{"formula": "O diffusion into the Pd(111) surface", "case": "initial state: most stable surface site, final state: most stable subsurface site down to 2.15 Å, moving atom: the most weakly adsorbed of 6 O per cell (10.1 nm⁻²), others remain adsorbed", "xc": "rev-vdW-DF2", "remark": "not checked against measurements; the highest saddle may be that of a move along the surface; rough, as the saddle is mainly a motion of other atoms; the saddle leads to a state with another adatom moved", "ZPE correction to the activation energy [eV]": -0.03, "attempt frequency at 300 °C [s⁻¹]": 8.6e+12}
{"formula": "penetration of atomic chlorine into the silicon-terminated (10-12) surface of NbSi₂", "case": "Cl coverage 1.0 atoms/nm², from the most stable surface site to the most stable subsurface site up to 2.15 Å deep", "xc": "rev-vdW-DF2", "remark": "not checked against measurements; a host atom moved far off its site; a lower route may have been missed; rough, as the saddle is mainly a motion of other atoms", "ZPE correction to the activation energy [eV]": 0, "attempt frequency at 300 °C [s⁻¹]": 2.5e+12}
{"formula": "O diffusion into the Cu(111) surface", "case": "initial state: most stable surface site, final state: most stable subsurface site down to 2.15 Å, moving atom: the most weakly adsorbed of 3 O per cell (5.9 nm⁻²), others remain adsorbed", "xc": "rev-vdW-DF2", "remark": "not checked against measurements; rough, as the saddle is mainly a motion of other atoms; the saddle leads to a state with another adatom moved", "ZPE correction to the activation energy [eV]": -0.04}
{"formula": "inward diffusion of Cl at the Ni/Si-terminated NiSi(111) surface", "case": "axes b < a < c, 1.3 Cl atoms/nm², from its most stable site on the surface to that 2.15 to 4.3 Å deep", "xc": "rev-vdW-DF2", "remark": "not checked against measurements; a whole plane shifted sideways, so it may depend on the slab's size; rough, as the saddle is mainly a motion of other atoms; the saddle leads to a state with a displaced host atom", "ZPE correction to the activation energy [eV]": 0}